Computed values

Ge (space group Fd-3m, No. 227), coherent twin boundary with (111) as the twin plane by PBEsol on r2SCAN geometries (remark: not checked against measurements) => planar fault energy 31.3 mJ/m²
InN (space group P6_3mc, No. 186), (0001) intrinsic stacking fault with ...ABABCACA... stacking, 2% in-plane biaxial tension (strain) by r2SCAN (remark: not checked against measurements) => planar fault energy 111 mJ/m²
GaSb (space group F-43m, No. 216), intrinsic stacking fault (ISF) on (111), free-hole density of 10×10²⁰ /cm³ by r2SCAN (remark: not checked against measurements) => planar fault energy 45.7 mJ/m²
Os (space group P6_3/mmc, No. 194), (0001) intrinsic stacking fault with ...ABABCACA... stacking, ε⊥ = −3% (tension positive), energies as enthalpies at the resulting constant normal stress by RPBE on r2SCAN geometries (remark: not checked against measurements) => planar fault energy 953 mJ/m²
RuGa (space group Pm-3m, No. 221), (110) APB, displacement vector 1/2[1-11], after lateral displacement from the ideal structure by RPBE on r2SCAN geometries (remark: the same calculation in r2SCAN missed its lab check) => planar fault energy 271 mJ/m²
CuZn (space group Pm-3m, No. 221), (110) APB, fault vector 1/2[1-11] by LDA on r2SCAN geometries (remark: the same calculation in r2SCAN missed its lab check) => planar fault energy 101 mJ/m²
(111) intrinsic stacking fault in a zinc-blende Cd0.75Mg0.25Te random alloy, before any segregation by HSE06 on r2SCAN geometries (remark: the same calculation in r2SCAN missed its lab check) => specific fault energy 6.0 mJ/m²
MgO (space group Fm-3m, No. 225), (111) coherent twin boundary with an anion twin plane by LDA on r2SCAN geometries (remark: not checked against measurements) => planar fault energy 687 mJ/m²
the intrinsic stacking fault on (111) in a random zinc-blende Cd0.5Mg0.5Te alloy, without segregation by r2SCAN (remark: this method missed its lab check) => specific fault energy 3.3 mJ/m²
InAs (space group F-43m, No. 216), coherent twin boundary with (111) as the twin plane, rotation twin, electron density of 10×10²⁰ /cm³ in the conduction band by PBEsol on r2SCAN geometries (remark: not checked against measurements) => planar fault energy 23.9 mJ/m²
CdTe (space group F-43m, No. 216), intrinsic stacking fault (ISF) on (111), n = 2×10²⁰ cm⁻³ by r2SCAN (remark: not checked against measurements) => planar fault energy 10.7 mJ/m²
ZnSe (space group F-43m), intrinsic stacking fault on (111) by r2SCAN (remark: this method missed its lab check) => planar fault energy 19.0 mJ/m², unrelaxed fault energy 19.4 mJ/m²
(111) ISF in fcc Al0.833Ag0.167 solid solution with random site occupancy, before any segregation by r2SCAN (remark: this method missed its lab check) => specific fault energy 186 mJ/m²
BeO (space group P6_3mc, No. 186), IDB* configuration of the (10-10) inversion domain boundary by PBEsol on r2SCAN geometries (remark: not checked against measurements) => planar fault energy 223 mJ/m²
Cu3Pt (space group Pm-3m, No. 221), (111) SISF, fault vector 1/3[-1-12] by LDA on r2SCAN geometries (remark: the same calculation in r2SCAN missed its lab check) => planar fault energy 34.0 mJ/m²
InSb (space group F-43m, No. 216), coherent twin boundary with (111) as the twin plane, rotational twin by r2SCAN (remark: not checked against measurements) => planar fault energy 16.7 mJ/m², unrelaxed fault energy 17.1 mJ/m²
(111) ISF in fcc Au0.917In0.083 solid solution with random site occupancy, before any segregation by r2SCAN (remark: this method missed its lab check) => specific fault energy -2.4 mJ/m²
BN (space group P6_3mc, No. 186), (0001) intrinsic stacking fault with ...ABABCACA... stacking by PBEsol on r2SCAN geometries => planar fault energy -212 mJ/m²
GaAs (space group F-43m, No. 216), coherent twin boundary with (111) as the twin plane, rotational twin by r2SCAN (remark: not checked against measurements) => planar fault energy 25.1 mJ/m², unrelaxed fault energy 26.0 mJ/m²
AlSb (space group F-43m, No. 216), coherent twin boundary with (111) as the twin plane, rotation twin, electron density of 2×10²⁰ /cm³ in the conduction band by HSE06 on r2SCAN geometries (remark: not checked against measurements; the cell has little or no gap) => planar fault energy 11.8 mJ/m²
TiGe2 (space group Fddd, No. 70), (001) SF, shift vector 1/4[110], axes chosen so that b is shortest, a intermediate and c longest by PBEsol on r2SCAN geometries (remark: the same calculation in r2SCAN missed its lab check) => planar fault energy 188 mJ/m²
BP (space group F-43m, No. 216), intrinsic stacking fault (ISF) on (111) by PBEsol on r2SCAN geometries => planar fault energy 41.0 mJ/m²
SiC (space group F-43m), intrinsic stacking fault on (111), under 3% tensile strain along the plane's normal, counting the work against that constant stress by r2SCAN (remark: not checked against measurements) => planar fault energy -9.5 mJ/m²
Al (space group Fm-3m, No. 225), coherent twin boundary with (111) as the twin plane, 2% in-plane biaxial tension (strain) by PBEsol on r2SCAN geometries (remark: not checked against measurements) => planar fault energy 59.7 mJ/m²
Cu (space group Fm-3m, No. 225), coherent twin boundary with (111) as the twin plane, 2% in-plane biaxial tension (strain) by LDA on r2SCAN geometries (remark: not checked against measurements) => planar fault energy 28.7 mJ/m²
AlN (space group F-43m, No. 216), twin lamella with a thickness of 3d (d = interplanar spacing) on (111), two-interface total by LDA on r2SCAN geometries (remark: not checked against measurements) => planar fault energy -159 mJ/m²
Re (space group P6_3/mmc, No. 194), (0001) I1 intrinsic stacking fault by r2SCAN (remark: not checked against measurements) => planar fault energy 44.3 mJ/m², unrelaxed fault energy 54.5 mJ/m²
Pt (space group Fm-3m, No. 225), four-layer hexagonal inclusion on (111), two-interface total by RPBE on r2SCAN geometries (remark: not checked against measurements) => planar fault energy 590 mJ/m²
(111) ISF in fcc Ag0.75Au0.25 solid solution with random site occupancy, before any segregation by PBEsol on r2SCAN geometries (remark: the same calculation in r2SCAN missed its lab check) => specific fault energy 26.8 mJ/m²
(111) intrinsic stacking fault in a zinc-blende GaAs0.917Bi0.083 random alloy, before any segregation by r2SCAN (remark: this method missed its lab check) => specific fault energy 51.8 mJ/m²
ZnS (space group F-43m, No. 216), coherent twin boundary with (111) as the twin plane, rotational twin by LDA on r2SCAN geometries (remark: not checked against measurements) => planar fault energy 7.6 mJ/m²
AlAs (space group F-43m), coherent twin boundary on (111), a rotation twin, under 2% compressive biaxial strain in the plane by HSE06 on r2SCAN geometries (remark: not checked against measurements) => planar fault energy 5.8 mJ/m²